## hexagonal TaN (P6̄2m), solute In atoms, chemical-potential range limited by precipitation of the pure elements or by vacancies forming spontaneously, without other compounds as competing phases
PBEsol on r2SCAN geometries results
remark: not checked against measurements; may not be converged with the cell's size; this route is in doubt
Ta-rich equilibrium activation enthalpy of interstitial diffusion, with its most stable site as the zero of energy: 10.35 eV
N-rich equilibrium activation enthalpy of interstitial diffusion, with its most stable site as the zero of energy: 13.03 eV

## ZrSi2 (Cmcm), dissolved Os, rich limits set by the pure elements or spontaneous vacancies, ignoring other compounds
r²SCAN results
remark: not checked against measurements
Zr-rich equilibrium activation enthalpy of interstitial diffusion, with its most stable site as the zero of energy: 3.91 eV
Si-rich equilibrium activation enthalpy of interstitial diffusion, with its most stable site as the zero of energy: 3.91 eV

## ZrB2 (P6/mmm), dissolved Pd, rich limits set by the pure elements or spontaneous vacancies, ignoring other compounds
PBEsol on r2SCAN geometries results
remark: not checked against measurements; may not be converged with the cell's size; this route is in doubt
Zr-rich equilibrium activation enthalpy of interstitial diffusion, with its most stable site as the zero of energy: 8.56 eV
B-rich equilibrium activation enthalpy of interstitial diffusion, with its most stable site as the zero of energy: 9.07 eV

## cubic HfC (Fm3̄m), solute Sn atoms, chemical-potential range limited by precipitation of the pure elements or by vacancies forming spontaneously, without other compounds as competing phases
PBEsol on r2SCAN geometries results
remark: not checked against measurements
Hf-rich equilibrium activation enthalpy of interstitial diffusion, with its most stable site as the zero of energy: 8.33 eV
C-rich equilibrium activation enthalpy of interstitial diffusion, with its most stable site as the zero of energy: 9.54 eV

## cubic HfN (Fm3̄m), solute Ir atoms, chemical-potential range limited by precipitation of the pure elements or by vacancies forming spontaneously, without other compounds as competing phases
optB86b-vdW on r2SCAN geometries results
remark: not checked against measurements
Hf-rich equilibrium activation enthalpy of interstitial diffusion, with its most stable site as the zero of energy: 7.19 eV
N-rich equilibrium activation enthalpy of interstitial diffusion, with its most stable site as the zero of energy: 7.33 eV

## cubic ZrN (Fm3̄m), solute Nb atoms, chemical-potential range limited by precipitation of the pure elements or by vacancies forming spontaneously, without other compounds as competing phases
r²SCAN results
remark: not checked against measurements
Zr-rich equilibrium activation enthalpy of interstitial diffusion, with its most stable site as the zero of energy: 10.25 eV
N-rich equilibrium activation enthalpy of interstitial diffusion, with its most stable site as the zero of energy: 12.47 eV

## Pd2Si (P-62m), dissolved Nb, rich limits set by the pure elements or spontaneous vacancies, ignoring other compounds
optB86b-vdW on r2SCAN geometries results
remark: not checked against measurements; a lower, disordered structure isn't counted; this route is in doubt
Pd-rich equilibrium activation enthalpy of interstitial diffusion, with its most stable site as the zero of energy: 3.75 eV
Si-rich equilibrium activation enthalpy of interstitial diffusion, with its most stable site as the zero of energy: 3.81 eV

## cubic W (Pm3̄n), solute Ag atoms
optB86b-vdW on r2SCAN geometries results
remark: the same calculation in r2SCAN missed its lab check
equilibrium activation enthalpy of interstitial diffusion, with its most stable site as the zero of energy: 7.54 eV

## W2C (P-31m), dissolved Be, rich limits set by the pure elements or spontaneous vacancies, ignoring other compounds
r²SCAN results
remark: not checked against measurements
W-rich equilibrium activation enthalpy of interstitial diffusion, with its most stable site as the zero of energy: 3.08 eV
C-rich equilibrium activation enthalpy of interstitial diffusion, with its most stable site as the zero of energy: 3.12 eV

## hexagonal VN (P6̄m2), solute Ti atoms, chemical-potential range limited by precipitation of the pure elements or by vacancies forming spontaneously, without other compounds as competing phases
r²SCAN results
remark: not checked against measurements; this route is in doubt
V-rich equilibrium activation enthalpy of interstitial diffusion, with its most stable site as the zero of energy: 10.19 eV
N-rich equilibrium activation enthalpy of interstitial diffusion, with its most stable site as the zero of energy: 12.90 eV

## hexagonal NbSi₂ (P6₂22), solute Ge atoms, chemical-potential range limited by precipitation of the pure elements or by vacancies forming spontaneously, without other compounds as competing phases
RPBE on r2SCAN geometries results
remark: not checked against measurements
Nb-rich equilibrium activation enthalpy of interstitial diffusion, with its most stable site as the zero of energy: 4.80 eV
Si-rich equilibrium activation enthalpy of interstitial diffusion, with its most stable site as the zero of energy: 4.01 eV

## Ni2Si (Pnma), dissolved Sn, rich limits set by the pure elements or spontaneous vacancies, ignoring other compounds
RPBE on r2SCAN geometries results
remark: not checked against measurements; this route is in doubt
Ni-rich equilibrium activation enthalpy of interstitial diffusion, with its most stable site as the zero of energy: 6.36 eV
Si-rich equilibrium activation enthalpy of interstitial diffusion, with its most stable site as the zero of energy: 4.82 eV